Calculated properties

W(110) (clean surface), surface W atom (bonded to 10 W, and to 2 C of the adsorbate; level with the adsorbate-free surface's top heavy atom) beside the adsorbed product of the step W(CO)6 → W(CO)5* + CO*, coverage 0.88 per nm² / r²SCAN ΔSCF on r²SCAN+rVV10 geometries (remark: its lab check passed, but had no case like this; the product may have lower forms) / W 4f7/2 core-level binding energy (CLBE, Fermi-level reference, aligned to one measured peak) 31.04 eV / W 4f7/2 binding energy shift relative to the substrate peak -0.35 eV / W 4f7/2 XPS shift due to initial-state effects, measured from the substrate's own peak -0.26 eV / ΔBE_final(W 4f7/2) vs. substrate peak -0.09 eV